2H-barium nickelate, temperature: 300, mass of: Ba, mass: 40.0; Boltzmann equation in r2SCAN+U+rVV10, with Ba's mass set to 40; directionally averaged κ$_{L}$ at 300 K from the r2SCAN+U phonon BTE with one element's mass altered 13.53 W/m-K; κ$_{L}$ along the highest-κ$_{L}$ direction with one element's mass modified (BTE, r²SCAN+U, 300 K) 32.37 W/m-K; r2SCAN+U BTE phonon thermal conductivity κ$_{ph}$ in the direction of poorest heat conduction at 300 K, with one element's atomic mass changed 4.12 W/m-K; max/min anisotropy of κ$_{lat}$ at 300 K from the r2SCAN+U phonon BTE with mass substitution on one element 7.86; average isotopically pure lattice thermal conductivity at 300 K (BTE, r2SCAN+U, atomic mass of one element modified) 14.13 W/m-K; mean relative phonon linewidth at 300 K (BTE, r2SCAN+U, one element's mass changed) 1.63 %
Cu2 Hf1 Mg1 O4 (No. 58), temperature: 300, mass of: Hf, mass: 24.3; Boltzmann equation in r2SCAN+U, with Hf's mass set to 24.3; directionally averaged κ$_{L}$ at 300 K from the r2SCAN+U phonon BTE with one element's mass altered 12.27 W/m-K; κ$_{L}$ along the highest-κ$_{L}$ direction with one element's mass modified (BTE, r²SCAN+U, 300 K) 16.01 W/m-K; r2SCAN+U BTE phonon thermal conductivity κ$_{ph}$ in the direction of poorest heat conduction at 300 K, with one element's atomic mass changed 10.04 W/m-K; max/min anisotropy of κ$_{lat}$ at 300 K from the r2SCAN+U phonon BTE with mass substitution on one element 1.59; average isotopically pure lattice thermal conductivity at 300 K (BTE, r2SCAN+U, atomic mass of one element modified) 12.49 W/m-K; mean relative phonon linewidth at 300 K (BTE, r2SCAN+U, one element's mass changed) 1.92 %
F6 Mg1 Mn1 Rb2 (No. 225), temperature: 300, mass of: Rb, mass: 39.1; Boltzmann equation in r2SCAN+U, with Rb's mass set to 39.1 (remark: without scattering by spins); directionally averaged κ$_{L}$ at 300 K from the r2SCAN+U phonon BTE with one element's mass altered 4.62 W/m-K; κ$_{L}$ along the highest-κ$_{L}$ direction with one element's mass modified (BTE, r²SCAN+U, 300 K) 4.62 W/m-K; r2SCAN+U BTE phonon thermal conductivity κ$_{ph}$ in the direction of poorest heat conduction at 300 K, with one element's atomic mass changed 4.62 W/m-K; max/min anisotropy of κ$_{lat}$ at 300 K from the r2SCAN+U phonon BTE with mass substitution on one element 1.00; average isotopically pure lattice thermal conductivity at 300 K (BTE, r2SCAN+U, atomic mass of one element modified) 4.64 W/m-K; a-axis phonon thermal conductivity κ$_{ph}$ at T = 300 K (Boltzmann transport, r2SCAN with Hubbard U, one element's mass artificially changed) 4.62 W/m-K
B7 I1 Ni3 O13 (No. 161), temperature: 300, mass of: I, mass: 300.0; Boltzmann equation in r2SCAN+U, with I's mass set to 300 (remark: without scattering by spins); directionally averaged κ$_{L}$ at 300 K from the r2SCAN+U phonon BTE with one element's mass altered 4.76 W/m-K; κ$_{L}$ along the highest-κ$_{L}$ direction with one element's mass modified (BTE, r²SCAN+U, 300 K) 5.80 W/m-K; r2SCAN+U BTE phonon thermal conductivity κ$_{ph}$ in the direction of poorest heat conduction at 300 K, with one element's atomic mass changed 4.24 W/m-K; max/min anisotropy of κ$_{lat}$ at 300 K from the r2SCAN+U phonon BTE with mass substitution on one element 1.37; average isotopically pure lattice thermal conductivity at 300 K (BTE, r2SCAN+U, atomic mass of one element modified) 4.92 W/m-K; a-axis phonon thermal conductivity κ$_{ph}$ at T = 300 K (Boltzmann transport, r2SCAN with Hubbard U, one element's mass artificially changed) 4.24 W/m-K
Cr2 O10 Ti1 V2 (No. 14), temperature: 300, mass of: Cr, mass: 27.0; Boltzmann equation in r2SCAN+U, with Cr's mass set to 27 (remark: without scattering by spins); directionally averaged κ$_{L}$ at 300 K from the r2SCAN+U phonon BTE with one element's mass altered 12.36 W/m-K; κ$_{L}$ along the highest-κ$_{L}$ direction with one element's mass modified (BTE, r²SCAN+U, 300 K) 14.30 W/m-K; r2SCAN+U BTE phonon thermal conductivity κ$_{ph}$ in the direction of poorest heat conduction at 300 K, with one element's atomic mass changed 8.52 W/m-K; max/min anisotropy of κ$_{lat}$ at 300 K from the r2SCAN+U phonon BTE with mass substitution on one element 1.68; average isotopically pure lattice thermal conductivity at 300 K (BTE, r2SCAN+U, atomic mass of one element modified) 12.40 W/m-K; a-axis phonon thermal conductivity κ$_{ph}$ at T = 300 K (Boltzmann transport, r2SCAN with Hubbard U, one element's mass artificially changed) 14.26 W/m-K
CaThV2O8 (I-4), temperature: 300, mass of: Ca, mass: 232.0; Boltzmann equation in r2SCAN+U, with Ca's mass set to 232; directionally averaged κ$_{L}$ at 300 K from the r2SCAN+U phonon BTE with one element's mass altered 2.44 W/m-K; κ$_{L}$ along the highest-κ$_{L}$ direction with one element's mass modified (BTE, r²SCAN+U, 300 K) 2.61 W/m-K; r2SCAN+U BTE phonon thermal conductivity κ$_{ph}$ in the direction of poorest heat conduction at 300 K, with one element's atomic mass changed 2.11 W/m-K; max/min anisotropy of κ$_{lat}$ at 300 K from the r2SCAN+U phonon BTE with mass substitution on one element 1.23; average isotopically pure lattice thermal conductivity at 300 K (BTE, r2SCAN+U, atomic mass of one element modified) 2.45 W/m-K; mean relative phonon linewidth at 300 K (BTE, r2SCAN+U, one element's mass changed) 2.26 %
Mn1 O4 Si1 V1 (No. 74), temperature: 300, mass of: Mn, mass: 24.3; Boltzmann equation in r2SCAN+U, with Mn's mass set to 24.3 (remark: without scattering by spins); directionally averaged κ$_{L}$ at 300 K from the r2SCAN+U phonon BTE with one element's mass altered 18.87 W/m-K; κ$_{L}$ along the highest-κ$_{L}$ direction with one element's mass modified (BTE, r²SCAN+U, 300 K) 19.79 W/m-K; r2SCAN+U BTE phonon thermal conductivity κ$_{ph}$ in the direction of poorest heat conduction at 300 K, with one element's atomic mass changed 17.18 W/m-K; max/min anisotropy of κ$_{lat}$ at 300 K from the r2SCAN+U phonon BTE with mass substitution on one element 1.15; average isotopically pure lattice thermal conductivity at 300 K (BTE, r2SCAN+U, atomic mass of one element modified) 18.90 W/m-K; a-axis phonon thermal conductivity κ$_{ph}$ at T = 300 K (Boltzmann transport, r2SCAN with Hubbard U, one element's mass artificially changed) 19.63 W/m-K